When Co2Si3 (cobalt silicide) [P-3m1] is calculated with SevenNet-l3i5 (machine-learned potential), the volume is 12.0 Å³/atom. We ran r2SCAN+rVV10 on neutral interstitial N in intermetallic Pd3Ag [Cmmm] (32-atom cell, Ag-rich) (remark: doubtful: it includes the strain energy of another functional's geometry) and found that its defect formation energy is 1.08 eV. We ran DFT-PBEsol on a (100)-oriented surface of ThRuSi3 (thorium ruthenium silicide) [I4mm] (4.2 Å film) and found that its work function is 4.32 eV. We ran OFR2 on neutral interstitial B in intermetallic Ru2CuAl3 [P4/nmm] (24-atom cell, from the pure elements) (remark: doubtful: it includes the strain energy of another functional's geometry) and found that its defect formation energy is 3.03 eV. We ran hybrid DFT (HSE06) on Se incorporated on the As sublattice in Ga5P2As2Sb [C2] (1 in 6) and found that its calculated widest gap near the Fermi level is 1.416 eV and its calculated gap between filled and empty levels is 0.000 eV. When N incorporated on the O sublattice (next to 2 V and 1 W) in WVO4 (tungsten vanadium oxide) [I41md] (12.5% N) is calculated with r2SCAN+D3(BJ)-ATM, the density of states within about 0.4 eV of the Fermi level is 0.320 states/eV per atom. When Mg2AlGa3O8 (magnesium aluminum gallium oxide) [Cm] is calculated with DFT (r2SCAN), the mean distance from Al to its 4 nearest neighbours is 1.909 Å and the mean distance from Ga to its 4 nearest neighbours is 1.941 Å. When NiCu2AsS4(100) [I-42m] (5.2 Å film) is calculated with vdW-DF-C09 (remark: doubtful: it includes the strain energy of another functional's geometry), the surface energy is 0.78 J/m2. We ran hybrid DFT (HSE06) on intermetallic SrCa5Zn4(110) [P4/mmm] (5.2 Å film) (remark: doubtful: it includes the strain energy of another functional's geometry) and found that its surface energy is 0.53 J/m2. When Ag3AuAl4S2Te6 [P1] is calculated with HSE12 (remark: doubtful: it includes the strain energy of another functional's geometry), the energy of mixing from Ag2Al2STe3 and Au2Al2STe3 in the P1 structure is 2.721 meV/atom. We ran r2SCAN+D4 on NaBeP (sodium beryllium phosphide) [P4/nmm] and found that its energy of formation is -0.55 eV/atom. We ran DFT (r2SCAN) on intermetallic ScIrCoGa(110) [F-43m] (6.4 Å film) (remark: doubtful: the cells may be in different spin or electronic states, so their differences needn't come from the stated change) and found that its work function is 4.09 eV.